Computed values

Crystal  Space group  Theory  Theoretical absorption onset relative to the band gap [eV]  E_onset (direct absorption, α = 10/μm) [eV]  Coefficient of direct absorption for 589 nm light [per μm]  Limiting efficiency of a 0.5-micrometre-thick solar cell based on the direct absorption spectrum [%]
Tl2US2Br4  C2/m  r2SCAN shifted to the HSE06 gap + SOC  0.11  3.26  0.00  14.7
GaPSe4  P21/c  r2SCAN+rVV10 shifted to the HSE06 gap  0.65  3.29  0.00  6.8
Ag₂Cs₂PaTe₄  No. 12  r2SCAN+rVV10 shifted to the HSE06 gap  0.70  2.79  1.4  17.0
O₇Ra₃Tc₂  No. 139  r2SCAN shifted to the HSE06 gap  0.50  3.29  0.00  2.8
Tl2O2BrCl  Pmm2  r2SCAN+rVV10 shifted to the HSE06 gap  0.37  2.78  1.2  17.8
FrH₄Rh  No. 15  r2SCAN shifted to the HSE06 gap  0.00  2.40  0.00  18.0
Br₆KPuTl  No. 163  r2SCAN+rVV10 shifted to the HSE06 gap  0.21  3.46  8.7  24.4
cobaltite (AsCoS)  -  r2SCAN shifted to the HSE06 gap  0.36  2.32  0.00  15.9